DFT-r2SCAN gives Cd1 Se1 (F-43m) (under (111)[11-2] shear, all other stress components relaxed) a shortest Cd–Se bond length at peak stress among bonds present in the unstrained crystal of 2.65 Å and a d_max(Cd–Se) at peak stress over pairs that are neighbors at zero strain of 2.72 Å. DD-RSH-CAM predicts that bismuth substituting for magnesium in Mg1 Se2 Zn1 (P-4m2) (alloy with an ordered atomic arrangement) (remark: a lower state may be missing; a further charge may be stable) has a highest stable defect charge state of 1 e and a minimum stable charge state of -1 e.